First-principles data

[r²SCAN + T-matrix and Boltzmann transport] GaSb, sulfur dopant on an antimony site (S_Sb), 1×10²⁰ cm⁻³ of defects in the +1 charge state, neglecting phonon-carrier scattering (remark: this method missed its lab check on dopants that give free carriers; the defect's scattering is probably a little low): lattice thermal conductivity κ_L at 300 K for a boundary mean free path of 20 nm = 3.84 W/m·K, lattice thermal conductivity κ_L at 300 K for a boundary mean free path of 100 nm = 8.21 W/m·K, lattice thermal conductivity κ_L at 300 K for a boundary mean free path of 1000 nm = 16.7 W/m·K
[TASK] interstitial O atom near the interface of Al2O3 with Al0.25Ga0.75N(0001), 0.9 Å into the amorphous Al2O3 from interface 1, the Ga face, (0001), of Al0.25Ga0.75N against Al2O3, bonded to 3 Al at charge +1, bonded to 3 Al at charge -2 (remark: one site in one model; the defect moves or rebonds away from this site; the same calculation in HSE06 missed its lab check): thermodynamic charge-state transition energy (0/-2) from the valence band top of Al0.25Ga0.75N = 1.08 eV
[HSE06] Si, carbon-aluminum pair (C_i–Al_Si), total magnetization (μB): 1 for q = 0, 0 for q = -1, metastable minimum for q = -1 (remark: such energies were too low in their lab check): vertical emission energy for radiative electron capture at charge state 0 = 0.13 eV, vertical excitation energy from the defect level to the CBM, initial charge state -1 = 0.32 eV, vertical transition energy for radiative hole capture, initial charge state -1 = 0.82 eV, vertical valence-band-to-defect transition energy, initial charge 0 = 1.01 eV
[r2SCAN] OsSi in Pm-3m, #221, unsupported (110) film with a thickness of 1.46 nm, made, 7 atomic layers thick, [1-10] transport direction, T = 300 K (remark: not checked against measurements): width-normalised Sharvin conductance G_Sh/W = 7.57 G₀/nm, conductance per unit cross-section in the ballistic limit = 0.403 ×10¹⁵ S/m², (G_bal/A)/(G_bal/A)_bulk = 0.882, (σ/τ)/(σ/τ)_bulk at equal constant τ = 0.434
[optB88-vdW//rev-vdW-DF2] surface reaction CNH2* → NH2* + C* on tetragonal MoSi2(110) with a mixed molybdenum/silicon termination (remark: not checked against measurements): reaction energy with each species adsorbed separately = -0.32 eV
[DD-r²SCAN] alpha-quartz SiO2 in P3221, Al on Si's site next to Ge on Si's site, net spin 2 μB at charge +1 and 1 μB at charge 0, in a metastable form at charge +1 (remark: the pair isn't bound at some charges): trap level E_t − E_v (+/0) = 1.69 eV, trap depth E_c − E_t (+/0) = 8.89 eV
[r²SCAN on r²SCAN+rVV10 geometries] amorphous TeO2, reaction Te-O + NH3 → Te-NH2 + H-O of one molecule with one Te-O bond, at one 2.03 Å bond picked as typical, with the attacked Te bonded to 4 O, and the leaving O to 2 Te at an angle of 123° to the bond (remark: not checked against measurements; a learned potential made the glass; other bonds change too): pre-reaction complex (PRC) formation energy from the free gas molecule and the empty glass host = 0.09 eV
[HSE06-D3(BJ)//r²SCAN+rVV10] H-covered Ge(001)-2×1, reaction Si2H6(g) + H* → SiH3* + SiH4(g) (exchange with a surface group; the molecule's Si atom gives one of its own H atoms to the leaving group, and takes the surface's) at a surface Sn atom next to Ge, 2.56 nm² cell (remark: not checked against measurements): E_ads before reaction (negative = bound) = -0.53 eV, E(separated products) − E(separated reactants) = -0.54 eV, energy change from separated reactants to products still adsorbed on the surface = -0.80 eV, desorption energy E_des (gaseous product) = 0.27 eV
[harmonic transition-state theory on optB88-vdW//rev-vdW-DF2] reaction NH3* + O* → NH2* + OH* on the Pt(111) surface (remark: the same calculation in rev-vdW-DF2 missed its lab check on barriers; the saddle is mainly another motion than the bond's breaking): log10 of the site-normalized forward rate constant in s⁻¹ at unit coverages, 200 °C = -5.2, log10 of the site-normalized forward rate constant in s⁻¹ at unit coverages, 300 °C = -1.9, log10 of the site-normalized forward rate constant in s⁻¹ at unit coverages, 400 °C = 0.4, log10 of the site-normalized backward rate constant in s⁻¹ at unit coverages, 300 °C = 4.2
[HISS] m-HfO2, nickel interstitial (Ni_i), net spin moment: 1 μB for charge +1, 0 μB for charge 0 (remark: this method missed its lab check): trap level E_t − E_v (+/0) = 5.46 eV, trap depth E_c − E_t (+/0) = 1.12 eV
[HSE06] Hf0.5Zr0.5O2:(La,F) in the polar Pca2₁ phase, 12.5% cation-site La and 6.25% anion-site F, fully relaxed, single Hf14Zr14La4O60F4 SQS (remark: not checked against measurements): Hill-averaged bulk modulus = 180 GPa, polycrystalline shear modulus in the Hill approximation = 90 GPa
[LAK with a full core hole on r²SCAN geometries] amorphous Ga-Zn oxide (Ga:Zn = 2:1), O atom (neighbours Ga at 1.86 Å (which has 4 O), Ga at 1.87 Å (4 O), Zn at 1.98 Å (4 O); 2.4 Å from the defect) at an O vacancy (charge +2; the missing O was bonded to 2 Ga and 1 Zn; nearest metals Zn at 1.7 Å, Ga at 2.2 Å, Ga at 2.6 Å, Ga at 3.1 Å and Zn at 3.1 Å), 1 eV broadening, energy scale calibrated to ZnO's measured peak (remark: such values missed their lab check; a learned potential made the glass; includes a lasting rearrangement of the glass): oxygen K-edge XAS onset (0.25 Mb cross-section threshold) = 532.83 eV, spectral centroid E_c of the oxygen K-edge absorption in the range 528 to 548 eV = 538.34 eV, O K-edge XAS peak position (1st of 2 peaks) = 534.8 eV, absorption peak position E_peak at the O K edge (peak 2 of 2) = 540.7 eV
[PBEsol] diffusion of the pair of substitutional As and a vacancy on Si sites along the (110) twin boundary in MnP-type NiSi (remark: not checked against measurements): E_m along [001] = 2.01 eV, E_m along [1-10] = 2.01 eV, migration barrier along the easiest direction, referenced to bulk = 0.42 eV, migration barrier in the easiest direction minus the bulk's, plus the segregation energy = -0.37 eV
[PBEsol at r²SCAN's lattice] 4H-SiC, vacancy-magnesium pair (v_C–Mg_Si), 4H polytype, charge -2, Cs symmetry, local vibrational mode: the highest of 3, mostly of atoms other than the defect's Mg, in a phonon gap (remark: its lab check passed, but had no case like this): harmonic wavenumber = 686 cm-1
[DD-PBE0 on r²SCAN geometries] Y interstitial defect in hydrogenated amorphous silicon nitride with excess Si (SiN:H, 13 at.% H), midgap Fermi level (remark: not checked against measurements; the glass is a bond-switching model): minimum-energy charge state q = 1 e
[HISS] interstitial Ga near the a-Al2O3/a-InGaZn4O7 interface, located 1.0 Å inside the amorphous InGaZn4O7 layer from interface 1, coordinated by 5 O at charge +3 and by 3 O + 1 Zn at charge +1 (remark: one site in one model; one charge is only metastable; includes a wider rearrangement of the stack; the defect moves or rebonds away from this site; the same calculation in HSE06 missed its lab check): Fermi level above the amorphous InGaZn4O7 VBM at which charge states +3 and +2 have equal formation energy = 4.37 eV, Fermi level above the amorphous InGaZn4O7 VBM at which charge states +3 and +1 have equal formation energy = 3.45 eV
[HSE06 on r²SCAN+rVV10 geometries] monoclinic (P21/c) Hf0.5Zr0.5O2 with Tb on 6.25% of the cation sites and compensating vacancies on 1.56% of the O sites, stress-free, one quasi-random Hf15Zr15Tb2O63 cell (remark: not checked against measurements): ΔE vs. Pca2_1 = -57.0 meV per formula unit
[optB88-vdW//rev-vdW-DF2] reaction Ru(Me-amd)2(CO)2* → Ru(Me-amd)2(CO)* + CO* on Ru(0001) precovered with 1.9 Me-amd per nm², 1.59 nm² cell, Me-amd: N,N'-dimethylacetamidinate (remark: the same calculation in rev-vdW-DF2 missed its lab check on clean surfaces' barriers; no saddle, as the path falls straight to the products): ΔE_max of the proposed path vs. adsorbed reactant = 0.20 eV, peak energy of the proposed reaction pathway with respect to the gaseous reactant = -3.40 eV
[transition-state theory on RPBE//r²SCAN+rVV10] Ni(111) whose terrace holds 1.2 Br atoms per nm², etch step *NiBr + *Br → NiBr2(g) (the Ni is an adatom, and takes Br from the terrace), 0.83 nm² slab cell (remark: not checked against measurements; a higher saddle may lie on the way; the products lie above the transition state): base-10 logarithm of the rate constant over the barrier, in s⁻¹, at 25 °C = 11.5, base-10 logarithm of the rate constant over the barrier, in s⁻¹, at 250 °C = 12.0, base-10 logarithm of the rate constant over the barrier, in s⁻¹, at 600 °C = 12.2
[r2SCAN] amorphous In-Ga-Zn-O (In:Ga:Zn = 3:2:1), In atom (bonded to 5 O; to 6 O without the defect; 2.56 Å from the defect) at an O vacancy (charge 0; the missing O was bonded to 3 In and 1 Ga; nearest metals Ga at 1.6 Å, In at 2.0 Å, In at 2.6 Å, In at 2.6 Å and In at 3.6 Å) (remark: such values missed their lab check, which had only other elements; a learned potential made the glass): quadrupole coupling constant C_Q of ¹¹⁵In = 208 MHz, η (EFG) = 0.75
[HSE06] h-BN, silicon-beryllium pair (Si_B–Be_B), at the measured lattice, charge +1, spin 1/2, about C1 symmetry, nucleus: B with 3 N at 1.42 to 1.46 Å, 1.46 Å from the atom with the most spin (remark: in a test radical the isotropic part was over 25% off the all-electron value): boron-11 hyperfine tensor eigenvalue closest to zero = -13.0 MHz, middle ¹¹B hyperfine tensor eigenvalue (ordered by magnitude) = -20.6 MHz, ¹¹B principal hyperfine component A_zz (largest in magnitude) = -23.8 MHz, core-polarization contribution to the ¹¹B isotropic hyperfine coupling constant = 3.24 MHz
[r²SCAN with a full core hole] amorphous In-Ga-Zn-O (In:Ga:Zn = 1:4:1), O atom (neighbours Ga at 1.82 Å (which has 4 O), Ga at 1.87 Å (4 O), Ga at 2.19 Å (5 O); 2.62 Å from the defect) at an O vacancy (charge +2; the missing O was bonded to 2 Ga and 1 Zn; nearest metals Ga at 1.6 Å, Ga at 2.4 Å, Zn at 2.7 Å, Ga at 3.0 Å and Ga at 3.5 Å) (remark: such values missed their lab check; a learned potential made the glass; includes a lasting rearrangement of the glass): O K-edge XANES onset shift (same atom, with defect minus without) = 0.27 eV, shift of the intensity-weighted mean energy of the O K-edge absorption vs. the same atom with the defect absent = 0.11 eV
[r²SCAN ΔSCF on r²SCAN+rVV10 geometries] TiN(100) (clean surface), surface Ti atom (bonded to 5 N, and to C of the adsorbate; level with the adsorbate-free surface's top heavy atom) beside the adsorbed product of the step CoCp(CO)2 → Co(C5H5)(CO)* + CO*, coverage 0.86 × 10¹⁴ cm⁻² (remark: its lab check passed, but had no case like this; the product may have lower forms): ΔE_B(Ti 2p3/2) relative to the substrate line = -0.05 eV, initial-state component of the Ti 2p3/2 binding energy shift with respect to the substrate line = -0.04 eV, core-hole screening contribution to the Ti 2p3/2 BE shift relative to the substrate signal = -0.01 eV
[r²SCAN-D4/SMD//B3LYP-D4] wet-etch reaction in which aqueous HF2⁻ breaks the Si-Si bond of silicon modeled as a SiH(SiH3)2-SiH3 cluster, microsolvated by 6 extra waters, 1 mol/L etchant, associative route, not the most favorable path found (remark: this method missed its lab check): effective activation Gibbs energy at 25 °C (maximum rise above the lowest preceding minimum, reactants included) = 133.9 kJ mol⁻¹